Computed values

formula, symmetry, system, method, result
In3Al3P4As2, P3m1, +2% isotropic strain within the (0001) plane, DFT-HSE06, calculated energy gap 1.70 eV
ZrIrZn5, P4/mmm, -, DFT-PBEsol, mean atomic volume 16.4 A^3/atom